DFT results

ordered AlSe0.625S0.375 in P3m1, at the lattice parameters of Ga8Se5S3 | PBE+D3(BJ) | directionally averaged hole effective mass (harmonic mean) 0.445 m0
Bi2MoO8Ti in C2 | RPBE | directionally averaged hole effective mass (harmonic mean) 1.153 m0
BaMgSe2 in R-3m | DFT-PBEsol | directionally averaged hole effective mass (harmonic mean) 0.330 m0
H4Na2Pt in I4/mmm, (100) in-plane biaxial strain of +3% | DFT (LDA) (remark: doubtful) | directionally averaged hole effective mass (harmonic mean) 1.986 m0